First-principles data

When tetragonal Cu2ZnTiS4 (I-4) is calculated with DFT-r2SCAN, the K is 84 GPa, the shear elastic modulus is 25 GPa and the Young's modulus is 67 GPa.
We ran DFT-r2SCAN on orthorhombic HfNb2B4 (Immm) and found that its K is 268 GPa, its shear elastic modulus is 225 GPa and its Young's modulus is 528 GPa.
We ran DFT-r2SCAN on monoclinic CuRhTeSe3 (Pc) and found that its K is 85 GPa, its shear elastic modulus is 44 GPa and its Young's modulus is 113 GPa.
When Co2TaAl (Fm-3m) is calculated with DFT-r2SCAN, the K is 215 GPa, the shear elastic modulus is 121 GPa and the Young's modulus is 305 GPa.